At the HSE06 hybrid DFT level, the (10-11) facet of Ba3OS2 (P-3m1, trigonal) (half a plane of O termination above Ba, from the bulk band edges) shows an electron affinity of 1.59 eV.
At the HSE06 hybrid DFT level, the (100) facet of orthorhombic CaGeO3 perovskite (2 O termination above Ca, from the bulk band edges) shows an electron affinity of 4.07 eV.
According to r2SCAN+rVV10, the (010) facet of IOF3 (P212121, orthorhombic) (F termination above F, I and O, from the bulk band edges) has an electron affinity of 4.34 eV.
At the HSE06 hybrid DFT level, the (0001) facet of CrS2 (R3m, rhombohedral) (S termination above Cr, from the bulk band edges) shows an electron affinity of 5.84 eV.
At the r2SCAN meta-GGA level, the (110) facet of inverse perovskite SnCa3O (half a plane of Ca termination above CaSnO, from the bulk band edges) (remark: The ionisation energy lies outside the usual range, so it may be wrong) shows an electron affinity of 1.61 eV.
According to HSE06 hybrid DFT, the (11-20) facet of AlI3O9 (P63, hexagonal) (O termination above IO, half a plane of O, O, 2 I, half a plane of O, O, O and O, from the bulk band edges) has an electron affinity of 4.31 eV.
At the r2SCAN+U level, the (010) surface of K2Fe(SO4)2·6H2O (P21/c) (ending in O over H, from the bulk band edges) shows an electron affinity of 1.24 eV.
At the HSE06 hybrid DFT level, the (001) facet of α-VO5S (O termination above 4 O, from the bulk band edges) shows an electron affinity of 4.75 eV.